Compound, Case, Functional, Remark, log10 of the rate constant of the forward reaction in s⁻¹ at 200 °C, log10 of the rate constant of the forward reaction in s⁻¹ at 300 °C, log10 of the rate constant of the forward reaction in s⁻¹ at 400 °C
Ru(C2H5)Cp(CO)2_ads → Ru(CH3CH)Cp(CO)2_ads + H_ads on Ru(0001) precovered with 7.5 nm⁻² NH, 1.59 nm² cell, harmonic transition-state theory on RPBE//rev-vdW-DF2, "the layer has a lower arrangement that the search missed; only an estimate, as no saddle converged; may be too fast, as any rise to the separated fragments isn't counted; the reactant is unbound in this method, so this means little", 3.5, 5.1, 6.3